[r2SCAN+rVV10] bare Rh(111), N atom (bonded to 3 C and Al) of intact adsorbed AlH3(NMe3), coverage 1.01 per nm² (remark: partly dissociated, with a bond stretched by over 18%): bond length N-C = 1.48 Å, bond length N-Al = 1.98 Å, height above the adsorbate-free surface's top heavy atom = 3.8 Å
[HSE06 at r2SCAN's lattice] diamond (carbon), O–N defect pair (OC–NC), charge 0, Cs symmetry, atom: the defect's N, with 3 C as neighbours: single-atom (Einstein) wavenumber (stiffest axis, with all other atoms held) = 1014 cm-1
[HSE06 hybrid DFT] N vacancy near the amorphous Al2O3/amorphous Si3N4 interface, d = 3.1 Å from interface 2 into a-Si3N4, local coordination 3 × Si (remark: one site in one model; a metastable level; not converged with the cell's size; this method missed its lab check): transition level above valence band of amorphous Si3N4 (+1/0) = 3.19 eV, transition level below conduction band of amorphous Si3N4 (+1/0) = 1.25 eV, transition level above valence band of amorphous Al2O3 (+1/0) = 5.32 eV, transition level below conduction band of amorphous Al2O3 (+1/0) = 0.12 eV
[r2SCAN ΔSCF on HSE06 geometries] GeO2 on Ge(001), O atom (bonded to 2 Ge at 1.74 to 1.76 Å with an angle of 128°; 4.2 Å from the defect's centre; at the interface) at a Ge dangling bond (backed by three Ge) (charge 0; spin moment 1 μB; 1.4 Å into the Ge from the interface) in a stack (remark: atoms' shifts narrowly missed their lab check; one small model of the interface; the mean of any spin-split line): core-level O 1s binding-energy shift (relative to the mean line inside the amorphous GeO2 without the defect) = -0.72 eV
[HSE06 hybrid DFT] β-gallium sesquioxide (space group C2/m), Ca–Al defect pair (CaGa–AlGa), charge +1, spin 1, on the Ga site with 6 O at a mean 2.00 Å and the Ga site with 6 O at a mean 2.00 Å, about C1 symmetry, nucleus: Ga with 4 O at 1.80 to 1.90 Å, 1.9 Å from the atom with the most spin: quadrupole coupling eQVzz/h of ⁶⁹Ga = 35.4 MHz, field-gradient asymmetry η = 0.34, net spin on the atom (in its Voronoi cell) = -0.005 electrons, net s spin on the atom (in its PAW sphere) = -0.004 electrons, net p spin on the atom (in its PAW sphere) = -0.009 electrons, net d spin on the atom (in its PAW sphere) = 0.006 electrons
[transition-state theory on CCSD(T)//PBE0-D3(BJ)] gas-phase reaction NiI2 + NH3 → NiI(NH2) + HI (remark: not checked against measurements; the saddle lies below the separated products; the program warned about an electronic state; the barrier from the reactants' complex may be much higher): log10 of the rate per molecule in s⁻¹ under 100 Pa of the co-reactant (200 °C) = -4.6, log10 of the rate per molecule in s⁻¹ under 100 Pa of the co-reactant (300 °C) = -3.0, log10 of the rate per molecule in s⁻¹ under 100 Pa of the co-reactant (400 °C) = -1.8
[RPBE] a single Nb adatom on Cu(100) (remark: the same calculation in r2SCAN+rVV10 missed its lab check on barriers): hopping diffusion barrier in the easiest direction = 0.527 eV, barrier for exchange with a surface atom = 0.549 eV
[PBEsol on HSE06 geometries] α-Al2O3 (space group R-3c), C on Al's site next to Zr on Al's site, charge +1, spin 1/2, about C3 symmetry, nucleus: Zr with 6 O at 2.00 to 2.10 Å, part of the defect, 3.07 Å from the atom with the most spin (remark: this charge is never the stable one): quadrupole coupling eQVzz/h of ⁹¹Zr = -22.8 MHz, net spin on the atom (in its Voronoi cell) = 0.014 electrons
[r2SCAN+rVV10] SiO2 (amorphous, OH coverage 4.1 nm⁻²), reaction O-H* + O-Y(OH)2* → (O)2Y(OH)* + H2O (condensation; following O-H* + YCp3 → O-Y(C5H5)2* + CpH and then O-Y(C5H5)2* + H2O → O-Y(C5H5)(OH)* + CpH and then O-Y(C5H5)(OH)* + H2O → O-Y(OH)2* + CpH; the grafted Y is bonded to two O and one OH of the surface), 1.45 nm² surface cell (remark: a surface group had already gained or lost an atom, unlike in the equation; may be largely strain; one patch of a glass that a learned potential made; the starting fragment isn't quite the equation's): calculated gap of the thin slab with its surface states (after the step, with any gaseous product gone) = 5.65 eV
[r2SCAN meta-GGA] tungsten silicide (space group I4/mmm), vacant Si site (VSi) (remark: this method missed its lab check on diffusion in compounds): migration barrier (in the basal plane) = 0.67 eV, migration barrier (along c) = 1.29 eV
[r2SCAN on HSE06 geometries] m-hafnium(IV) oxide, Sn–Sn defect pair (SnHf–SnHf), charge +1, spin 1/2, about C1 symmetry, nucleus: Hf with 7 O at 2.03 to 2.21 Å, 2.18 Å from the atom with the most spin: net spin on the atom (in its Voronoi cell) = -0.012 electrons
[PBEsol ΔSCF on r2SCAN+rVV10 geometries] bare Pt(111) surface, surface Pt atom (bonded to 9 Pt, and to Co of the adsorbate; level with the adsorbate-free surface's top heavy atom; one of 2 alike) beside the adsorbed product of the step Co(C5H5)(CO)* → Co(C5H5)* + CO* (earlier: CoCp(CO)2 dissociates at its bond to CO), θ = 0.94 nm⁻² (remark: its lab check passed, but had no case like this; the program warned about the relaxation's electronic state; the product may have lower forms): core-level Pt 4f7/2 binding energy (from the Fermi level, calibrated to one measured line) = 71.06 eV, core-level Pt 4f7/2 binding-energy shift (relative to the substrate's own line) = 0.00 eV
[HSE06 hybrid DFT] a Ge vacancy near the interface of SiO2 on Si0.5Ge0.5(001) strained to Si, 9.1 Å into the Si0.5Ge0.5 from interface 2, at a site bonded to 2 Ge + 2 Si (remark: one site in one model; one charge is only metastable; this method missed its lab check): vertical level above valence band of Si0.5Ge0.5 (charge +1 to 0) = -0.12 eV, relaxation energy after the vertical transition (charge +1 to 0) = 0.23 eV, mass-weighted displacement ΔQ between the charge states (+1/0) = 6.9 amu^½ Å
[harmonic transition-state theory on r2SCAN+rVV10//rev-vdW-DF2] reaction AlH3(N(CH3)3)* → AlH3* + N(CH3)3* on Al-terminated RuAl(100) precovered with 1.9 chd per nm², 1.61 nm² cell, chd: 1,3-cyclohexadiene (remark: the same calculation in rev-vdW-DF2 missed its lab check on clean surfaces' barriers; only an estimate, as no saddle converged; may be too fast, as any rise to the separated fragments isn't counted): log10 of the forward rate constant in s⁻¹ (200 °C) = 2.6, log10 of the forward rate constant in s⁻¹ (300 °C) = 4.7, log10 of the forward rate constant in s⁻¹ (400 °C) = 6.1, log10 of the reaction probability per collision from the gas (300 °C, if the layer doesn't block it) = 0.0
[binary-encounter-Bethe (BEB) theory on G0W0 levels//ωB97X-D3(BJ)] gaseous IrO4, name: iridium tetroxide (remark: not checked against measurements): total electron-impact ionization cross section at 12 eV = 0.0686 Å², total electron-impact ionization cross section at 15 eV = 0.665 Å², total electron-impact ionization cross section at 20 eV = 2.49 Å², total electron-impact ionization cross section at 30 eV = 5.68 Å², total electron-impact ionization cross section at 50 eV = 8.94 Å², total electron-impact ionization cross section at 70 eV = 10.1 Å²
[RPBE on rescaled rev-vdW-DF2 geometries] O/Ru(10-11) adlayer, O areal density 10.6 atoms nm⁻² (remark: the same calculation in rev-vdW-DF2 missed its lab check on pure metals): mean adsorption energy per O atom (O taken from gaseous H2O minus H2, negative if exothermic) = 0.22 eV
[r2SCAN meta-GGA] O-vacancy defect with NH added, near the a-SiO2/a-InGaZnO4 heterointerface, 5.6 angstroms inside the SiO2 (amorphous) from interface 1 (remark: one site in one model; a lower state of another sort isn't counted; not checked against measurements): binding energy (positive if bound) relative to a free NH radical (charge +2 before and after) = 1.58 eV, binding energy (positive if bound) relative to a free NH radical (Fermi level at the VBM of amorphous InGaZnO4) = 1.81 eV, binding energy (positive if bound) relative to a free NH radical (Fermi level at mid-gap of amorphous InGaZnO4) = 2.86 eV, binding energy (positive if bound) relative to a free NH radical (Fermi level at the CBM of amorphous InGaZnO4) = 4.37 eV
[r2SCAN meta-GGA] zinc-blende GaAs (space group F-43m), N on As's site next to O on As's site, charge +1, Cs symmetry, local vibrational mode: the 6th highest of 6 (remark: may lie within the host's longitudinal optical band): share of the mode's kinetic energy (on the defect's O) = 0.46, share of the mode's kinetic energy (on a Ga 2.02 Å from the defect's O, the higher in share of 2 such) = 0.09, share of the mode's kinetic energy (on a Ga 2.02 Å from the defect's O, the lower in share of 2 such) = 0.09, share of the mode's kinetic energy (on a Ga 2.01 Å from the defect's O) = 0.07, angle of the motion from a ⟨111⟩ direction (for the defect's O) = 0 degrees
[DD-PBE0 on HSE06 geometries] 4H-carborundum (space group P63mc), C–C defect pair (CSi–CSi), 4H polytype, charge +1, spin 1/2, on the quasi-cubic site of Si and the quasi-cubic site of Si, about C1 symmetry, nucleus: Si with 4 C at 1.86 to 1.91 Å, 1.91 Å from the atom with the most spin (remark: the isotropic part lacks core polarization): isotropic ²⁹Si hyperfine coupling a = 28.9 MHz, axial ²⁹Si hyperfine coupling b (A∥ = a + 2b) = 1.45 MHz
[r2SCAN+rVV10] one Y atom on a free-standing graphene membrane with a F-terminated nanopore made by removing one six-membered ring, with 6 rim atoms bearing one F each, where the atom settles on the sheet (remark: this method missed its lab check): distance from the sheet's mid-plane = 2.12 Å
[r2SCAN molecular dynamics] bare buckled-dimer Ge(100)-p(2×2) + O (1.6 nm⁻²), recoil ejection of Ge from the surface, kick along the outward normal to the Ge atom, which has 3 Ge-Ge and 2 Ge-O bonds to the surface and lies 0.82 Å below the highest atom, 1.28 nm² cell at 0 K, one trajectory after a recoil of 5.984 eV, the departing fragment being the kicked atoms with any ligands that hung on them, less any that have broken away: magnetic moment within the departing fragment's atomic spheres (at 146.99 fs) = 0.00 μB, magnetic moment within the departing fragment's atomic spheres (at 197.99 fs) = 0.00 μB, magnetic moment within the departing fragment's atomic spheres (at 257.98 fs) = 0.00 μB
[r2SCAN+rVV10] a-InGaZnO4 terminated by OH at an areal density of 6.9 nm⁻², band of the O-H stretch of hydrogen-bonded OH bonded to Ga and In (one mode per cell) at the reacting site after the step O-H* + TiCl4 → O-TiCl3* + HCl, 1.2 nm² supercell (remark: such values missed their lab check in r2SCAN+rVV10; one small patch, and a learned potential made the glass; the product may have lower forms; rough for a hydrogen-bonded group): anharmonic wavenumber (Morse estimate) = 3371 cm-1
[HSE06 hybrid DFT] elemental silicon-I, O–Al defect pair (O_{i}–Al_{Si}), net magnetization 0 μB (q = +1), 1 μB (q = 0) (remark: one charge is never the lowest (negative U)): mass-weighted displacement ΔQ between the charge states (+1/0) = 6.39 amu^½ Å, largest displacement of an atom between the charge states (+1/0) = 0.63 Å
[HSE06 + a hydrogenic model with r2SCAN's band mass] tetragonal barium metatitanate, Li in an interstitial position (Li_{i}) (remark: the perfect host is probably unstable at 0 K; a lower state may be missing; the host's gap is unsure; this method missed its lab check): transition level above valence band (+1/0) = 3.35 eV, transition level below conduction band (+1/0) = 0.00 eV
[r2SCAN+rVV10//rev-vdW-DF2] *CH3OH → *CH3O + *H on (CH3)3CN*-precovered Mo(321), 3.0 (CH3)3CN* nm⁻², 1.67 nm² surface supercell (remark: not checked against measurements; the layer has a lower arrangement that the search missed; the search may have missed a lower arrangement of the layer): reaction energy (each species adsorbed separately) = -1.95 eV
[r2SCAN ΔSCF on r2SCAN+rVV10 geometries] bare Ag(111) surface, surface Ag atom (bonded to 9 Ag, and to C of the adsorbate; 0.1 Å above the adsorbate-free surface's top heavy atom) beside the adsorbed product of the step ZnEt2 → ZnEt* + Et*, θ = 0.87 nm⁻² (remark: its lab check passed, but had no case like this; the product may have lower forms): core-level Ag 3d5/2 binding energy (from the Fermi level, calibrated to one measured line) = 368.10 eV, core-level Ag 3d5/2 binding-energy shift (relative to the substrate's own line) = -0.22 eV, initial-state part of the Ag 3d5/2 shift (relative to the substrate's own line) = 0.02 eV, final-state (screening) part of the Ag 3d5/2 shift (relative to the substrate's own line) = -0.24 eV
[HSE06 hybrid DFT] hexagonal gallium mononitride, Ga-site W (WGa), charge +2, spin 1/2, about Cs symmetry, nucleus: Ga with 4 N at 1.92 to 2.01 Å, 3.23 Å from the atom with the most spin: quadrupole coupling eQVzz/h of ⁶⁹Ga = 24.9 MHz, field-gradient asymmetry η = 0.38, net spin on the atom (in its Voronoi cell) = 0.015 electrons, net s spin on the atom (in its PAW sphere) = 0.007 electrons, net p spin on the atom (in its PAW sphere) = 0.010 electrons, net d spin on the atom (in its PAW sphere) = 0.002 electrons
[r2SCAN ΔSCF on r2SCAN+rVV10 geometries] bare Ir(111) surface, Co atom (in C2CoNO3; bonded to 2 C and N, and to 2 Ir of the surface) of reacted Co(CO)3(NO) (split into C2CoNO3 (on Ir) and CO (on Ir)), θ = 0.98 nm⁻² (remark: its lab check passed, but had no case like this; its calibration, in a metal, may not carry over; other products may be lower; less sure for a transition metal in a compound): core-level Co 2p3/2 binding energy (from the Fermi level, calibrated to one measured line) = 778.92 eV
[harmonic transition-state theory on r2SCAN+rVV10//rev-vdW-DF2] reaction SiH2Cl2* → SiH2Cl* + Cl* on Ni-terminated δ-Ni2Si(100) (axes b < a < c) precovered with 5.7 Cl per nm², 1.05 nm² surface supercell (remark: the same calculation in rev-vdW-DF2 missed its lab check on clean surfaces' barriers; the barrier may be too high, as the path starts above the reactants' lowest state): log10 of the backward rate constant in s⁻¹ (300 °C, per site at unit coverages) = 3.3, log10 of the reaction probability per collision from the gas (300 °C, if the layer doesn't block it) = 0.0
[optB88-vdW//rev-vdW-DF2] adsorbate cyclo[CH(SiI3)CHCHCHCH] on a CoSi2(110) slab with Co and Si both in the terminating layer (remark: the same calculation in rev-vdW-DF2 missed its lab check): adsorption energy (negative if bound) = -1.72 eV, formation energy (against HI(g), SiH4(g), CH4(g) and H2(g)) = 2.00 eV
[harmonic transition-state theory on RPBE//rev-vdW-DF2] dissociation of adsorbed SiF3N(CH3)2 to adsorbed N(CH3)2 and SiF3 on Si-terminated HfSi(210) (lattice constants b < c < a) (remark: DFT didn't follow the whole path): log10 of the backward rate constant in s⁻¹ (300 °C, per site at unit coverages) = 3.2, log10 of the reaction probability per collision from the gas (300 °C) = -12.2
[DD-r2SCAN] ordered Hf0.5Zr0.5O2 (space group Pc), H–W defect pair (H_{i}–W_{Hf}), μ_tot(q = +2) = 1 μB, μ_tot(q = +1) = 2 μB, q = +1 in a metastable atomic configuration (remark: the pair isn't bound at some charges): mass-weighted displacement ΔQ between the charge states (+2/+1) = 1.61 amu^½ Å, largest displacement of an atom between the charge states (+2/+1) = 0.13 Å